First-principles data

Crystal & Symmetry & Case & Theory & Result \\
\hline
AuCuAg$_{12}$ & Cmmm & +1% [100] uniaxial strain & r2SCAN & average volume per atom 17 Å³/atom \\
hexagonal HfB$_{2}$ & - & +3% axial strain along [1$\bar{1}$00] at fixed cross-section & HSE06 & density of states within about 0.2 eV of the Fermi energy 0.085 states/eV per atom \\
WY$_{2}$ & I4/mmm & pressure: 4 GPa & r2SCAN+SOC & density of states within about 0.2 eV of the Fermi energy 1.253 states/eV per atom; Fermi-surface average of v$_{F}$ 3.382 10⁵ m/s \\
CoZr$_{3}$Hf$_{3}$Sb$_{2}$ & P$\bar{6}$2m & - & r2SCAN & C$_{33}$ 196.1 GPa; C$_{44}$ 93.49 GPa; Poisson's ratio from the Hill-averaged bulk and shear moduli 0.248; polycrystalline P-wave velocity 4.834 km/s; polycrystalline shear wave velocity 2.796 km/s; Debye temperature (elastic) 335.8 K \\
Ni$_{4}$PtFeMn$_{4}$ & P4mm & - & AM05 & magnetization M 2.0 μ_B/atom \\
TaLiF$_{6}$ & P4$_{2}$/mcm & - & SG4 & electron band mass 3.75 m0 \\
BaFeSeO6 & C2 & spins 90° spiral & HSE06 & magnetization M 0.0 μ_B/atom \\
Bi1 Ca1 Na1 O6 Ti1 & No. 216 & - & r2SCAN & calculated band-gap energy 1.6 eV \\